Simulation summary

| Crystal | System | Functional | Remark | Fermi level, counted upwards from the conduction band minimum, at which the ion takes two electrons and parts into a neutral O vacancy and a distant ion (charge +1) [eV] |
|---|---|---|---|---|
| substitutional Cl at the O site in amorphous InGaZnO₄ | threefold O site in the pristine host, with Ga at 1.82 Å, Zn at 2.01 Å and In at 2.11 Å | HISS | a learned potential made the glass; not checked against measurements; one site in one model | 0.07 |
| F on O's site in amorphous In-Ga-Zn oxide (In:Ga:Zn = 1:3:2) | at an O site originally bonded to Ga at 1.85 Å, Ga at 1.87 Å, Ga at 1.89 Å | HISS | a learned potential made the glass; not checked against measurements; one site in one model | -0.13 |